Simulation summary

With r2SCAN+D4, we obtain for Sb4Se3TeS2 [Cm] (remark: doubtful: it includes the strain energy of another functional's geometry) an energy of mixing from Sb4Se3Te3 and Sb4Se3S3 in the P-1 structure of -11.44 meV/atom.